| Formula | Space group | System | Method | ΔE_H* (anion site) [eV] |
|---|---|---|---|---|
| Cu3Ta7O19 | P63/m | (0001) facet, on: anion | r2SCAN meta-GGA | -0.13 |
| LiTi2O4 | P2/m | (112) surface, on: anion | r²SCAN+U | 0.16 |